Computed values

Cu3TeF8 (C222) by r2SCAN meta-GGA → formation enthalpy -1.63 eV atom⁻¹
Zn8SeTe7 (R3m) by r2SCAN meta-GGA → crystal density 5.580 g/cm^3, mean nearest-neighbor separation 2.608 Å, a 4.287 Å, lattice parameter c 83.88 Å, avg. NN distance at the Zn site (4 neighbors) 2.624 Å